First-principles data

Within DFT (PBE), TiCr2Si6 [C222] is found to have an a-axis length of 4.586 Å, a lattice parameter b of 7.857 Å, a c of 6.353 Å, a density of 4.648 g/cm^3, a nearest-neighbor distance averaged over all atoms of 2.476 Å and a minimum atomic pair distance r_min of 2.463 Å. N substituting for C (next to 3 Nb and 3 Ta) in Ti2NbTa2C5 [R3m] (20% N) was studied in r2SCAN meta-GGA, where its a-axis length equals 3.120 Å, its c equals 38.15 Å, its average distance from the dopant site to its 6 nearest neighbors equals 2.247 Å and its change in cell volume per atom equals -0.798 %. Ta2O5 [C2/m] was studied in DFT (PBEsol), where its a-axis length equals 8.560 Å, its lattice parameter b equals 6.725 Å and its c equals 5.796 Å. Nitrogen replacing oxygen (N_O) (next to 2 Ir and 1 Ti) in TiIrO4 [Cmmm, no. 65] (dopant: N, 3.12%) was studied in r2SCAN meta-GGA, where its a-axis length equals 6.429 Å, its lattice parameter b equals 6.476 Å, its c equals 3.061 Å, its average distance from the dopant site to its 3 nearest neighbors equals 1.959 Å and its change in cell volume per atom equals 0.216 %.